formula  space group  case  method  remark  result
rhombohedral AlBiO<sub>3</sub>  -  ε<sub>biax</sub> = +0.8% in the (11-20) plane  PBEsol  -  frequency of the lowest Γ-point optical mode (negative values denote imaginary frequencies) 78.82 cm^-1; average high-frequency dielectric constant 6.132; isotropically averaged refractive index n(λ → ∞) 2.476
Te  P3<sub>1</sub>21  -  PBEsol  doubtful: it relaxed to a cell whose proportions differ from the given one's by over 8%  frequency of the lowest Γ-point optical mode (negative values denote imaginary frequencies) 81.85 cm^-1
ordered CdSnS<sub>1.5</sub>Te<sub>0.5</sub>  Amm2  in the unit cell of Pb<sub>2</sub>Sn<sub>2</sub>S<sub>3</sub>Te  rVV10  -  frequency of the lowest Γ-point optical mode (negative values denote imaginary frequencies) -71.58 cm^-1
CsAgAsCl6  C2  -0.5% uniaxial strain along [001]  PET-OMAD-S (machine-learned potential)  -  frequency of the lowest Γ-point optical mode (negative values denote imaginary frequencies) 28.46 cm^-1